Simulation summary

According to ωB97X-D3(BJ), the gas-phase ligand exchange ScCl3 + Si(CH3)3(N(CH3)2) → Sc(N(CH3)2)Cl2 + SiCl(CH3)3 has a Sc-N distance (new bond in the first product) of 1.93 Å, a Sc-N Mayer bond order (new bond in the first product) of 1.08, a Hirshfeld charge on the Sc in the first product of 0.68 e, a Si-Cl distance (new bond in the second product) of 2.08 Å, a Si-Cl Mayer bond order (new bond in the second product) of 1.09 and a Hirshfeld charge on the Si in the second product of 0.39 e.